Computed values

PBEsol run on (110) V2Pd3 surface (space group I4/mmm, no. 139), 5.7 Å film finished: workfunction = 4.71 eV
HSE06 run on (10-10) SrPt2CuSi2 surface (space group P-3m1, no. 164), 14.4 Å film finished: workfunction = 4.34 eV
r2SCAN+rVV10 run on (10-10) LaScNi2Ga2 surface (space group P-3m1, no. 164), 7.4 Å film (remark: doubtful: the cells may differ in a second way, such as a distortion that only some of them made, so their differences needn't come from the stated change) finished: workfunction = 3.17 eV
PET-OMAD-S (machine-learned potential) run on Li2PbS2Se (space group Cmc21) finished: shear modulus (VRH average) = 12.37 GPa, E_Hill = 32.53 GPa, maximum zone-centre phonon frequency ω_max of the modelled cell = 383.8 1/cm, Poisson's ratio (Hill) = 0.315, longitudinal sound speed in the polycrystalline material = 3.278 km s⁻¹, isotropic aggregate V_S = 1.704 km s⁻¹
PBEsol run on L12 TaRh3 (space group Pm-3m), Sn substituting for Ta, 1 in 8 finished: near-Fermi-level density of states (DOS, window half-width ≈ 0.4 eV) = 0.650 states/eV per atom
TASK run on L10 AuCu finished: near-Fermi-level density of states (DOS, window half-width ≈ 0.4 eV) = 0.247 states/eV per atom
PBEsol+SOC run on Ag2CdSnS3Se (space group Cm, no. 8), point defect Co_Ag, 1 in 8 (remark: doubtful: the moment doesn't fit the electron count, so bands are partly filled on this k-mesh) finished: cell spin magnetic moment = 2.164 μ_B, max. atomic spin moment m_s = 1.856 μ_B, largest single-atom μ_orb (magnitude) = 0.164 μ_B
r2SCAN run on ScAsO3 (space group R3m) finished: K_0 = 93 GPa
r2SCAN run on (111) Rb2ReCl6 surface (space group Fm-3m, no. 225), 5.7 Å film (remark: not the ground state) finished: max. atomic spin moment m_s = 2.070 μ_B
MS1 run on Ta6PtSn (space group Pm-3, no. 200), point defect V_Pt^0, 32-atom cell, from the pure elements finished: E_f = 5.55 eV
PBEsol run on (101) Ni2TlSe2 surface (space group I4/mmm, no. 139), 11.0 Å film finished: near-Fermi-level density of states (DOS, window half-width ≈ 0.2 eV) = 0.859 states/eV per atom
WC run on thortveitite-type Sc2Ge2O7 (space group C2/m), Si substituting for Ge, 1 in 6 (remark: doubtful: it includes the strain energy of another functional's geometry) finished: substitution energy = -3.76 eV
HSE06 run on Ta3Sn (space group P4/mmm, no. 123), point defect Sn_Ta^0 (site 1 of 2), 32-atom cell finished: near-Fermi-level density of states (DOS, window half-width ≈ 0.4 eV) = 0.499 states/eV per atom
HSE06 run on (010) NaLiZnSe2 surface (space group C2/m, no. 12), 6.1 Å film finished: ionization potential = 5.18 eV
optB88-vdW run on Ca2Pt3AlSi4 (space group C222, no. 21), point defect Ir_Pt (4-fold site), 1 in 9 finished: near-Fermi-level density of states (DOS, window half-width ≈ 0.4 eV) = 0.384 states/eV per atom
MACE-MPA-0 (machine-learned potential) run on HfVO4 (space group C2/m) (remark: without LO-TO splitting) finished: highest-frequency Γ mode without LO–TO splitting = 825 1/cm
PBEsol run on KLaIn2Cl6 (space group R3, no. 146), point defect V_Cl^0 (site 1 of 2), 30-atom cell, from the pure elements finished: E_f = 3.93 eV
rSCAN run on LiCu3Cl4 (space group I-42m, no. 121) (remark: doubtful: it includes the strain energy of another functional's geometry) finished: formation enthalpy = -0.92 eV/atom
HSE06 run on Hf4PdGa (space group P4/mcc, no. 124), point defect Ni_Pd, 1 in 4 finished: substitution energy = 0.74 eV
WC run on Ti6Ru7Al16 (space group Fm-3m, no. 225) finished: near-Fermi-level density of states (DOS, window half-width ≈ 0.4 eV) = 0.765 states/eV per atom
r2SCAN run on Li2ThTl2S4 (space group C2/m), neutral Li-on-Th antisite, 36-atom cell (remark: doubtful: the moment doesn't fit the electron count, so bands are partly filled on this k-mesh) finished: cell spin magnetic moment = 0.778 μ_B, max. atomic spin moment m_s = 0.079 μ_B
r2SCAN run on TiV2Se6, 2D sheet finished: a-axis length = 3.439 Å, b lattice parameter = 17.97 Å, thickness excluding van der Waals radii = 3.136 Å
r2SCAN run on (110) CaY4Rh5 surface (space group P4/mmm, no. 123), 9.6 Å film finished: workfunction = 3.53 eV
r2SCAN run on Hf4Ti2Si3Ge (space group Amm2) finished: K_0 = 152 GPa